[r2SCAN] the Σ3 (111)[1-10] symmetric tilt grain boundary (coherent twin) in fcc Ag: nearest-neighbour Ag–Ag spacing (minimum) = 2.90 Å